Compound & Case & Functional & Remark & Result \\
\hline
single Ni atom on unsupported pristine trigonal-prismatic (1H) monolayer WSe$_2$ at 2% equibiaxial tensile strain & at the transition state for passing through & r2SCAN+rVV10 & - & normal distance to the central plane of the 2D layer 0.00 angstrom; Bader charge of Ni -0.02 e; m$_{Hirshfeld}$(Ni) 0.00 Bohr magnetons; net spin moment 0 Bohr magnetons; closest Ni–W distance 2.28 angstrom; closest Ni–Se distance 2.54 angstrom \\
one Cu atom adsorbed on suspended graphene with an SW(55-77) defect & at the transition state for passing through & r2SCAN+rVV10 & - & normal distance to the central plane of the 2D layer 1.10 angstrom; Bader charge of Cu 0.63 e; m$_{Hirshfeld}$(Cu) 0.23 Bohr magnetons; net spin moment 1 Bohr magnetons; closest Cu–C distance 1.86 angstrom; energy required to deform the sheet 7.30 eV \\
one Au atom on free-standing pristine monolayer InSe & where it lands & r2SCAN+rVV10 & this method missed its lab check & normal distance to the central plane of the 2D layer 4.30 angstrom \\
single silver adatom on an unsupported perfect monolayer of h-BN & at the transition state for passing through & r2SCAN+rVV10 & - & normal distance to the central plane of the 2D layer 0.18 angstrom; Bader charge of Ag 0.35 e; m$_{Hirshfeld}$(Ag) 0.21 Bohr magnetons; net spin moment 1 Bohr magnetons; closest Ag–N distance 2.02 angstrom; closest Ag–B distance 2.05 angstrom \\